DFT results

compound, symmetry, system, method, result, expt.
güggenite (MgCu2O3), -, (031) surface plane, r2SCAN+rVV10, E_surf 1.34 J/m^2, -
SmCuPb, P63mc, (10-12) surface, the study of adsorption in BEEF-vdW (on RPBE's structures), BEEF-vdW ensemble spread in ΔE_ads(OH) 0.30 eV; σ_BEEF-vdW(ΔE_ads(Cl)) 0.22 eV; BEEF-vdW error estimate for the adsorption energy of Cl relative to that of OH 0.14 eV, -
rock salt ZrP, -, -, r2SCAN, crystallographic density D_x 5.48 g/cc; atomization energy per atom 6.05 eV/atom; electronic density of states at the Fermi level N(E_F) 0.454 per eV per atom, "density = 5.43 g/cm³ (α, X-ray)"
SnAlSrH, P3m1, -, r2SCAN+rVV10, magnetic moment per atom 0.00 μB/atom, -